DFT results

Crystal & Symmetry & System & Method & Remark & Result \\
\hline
the gas-phase dissociative ionization e⁻ + WO2I → WOI⁺ + O + 2 e⁻ & - & - & r²SCAN-D4//ωB97X-D3(BJ) & not checked against measurements & E_th (thermochemical, 0 K) 15.45 eV \\
Cu (copper) & Fm-3m & step edge parallel to [1-12] between (110) terraces, unreconstructed, monatomic step, from vicinal (7 5 -1), terrace width 6.2 Å & LDA on rescaled PBEsol geometries & the same calculation in r2SCAN+rVV10 missed its lab check & step energy per repeat unit along the edge 179 meV; step formation energy β per unit length 41.5 meV/Å \\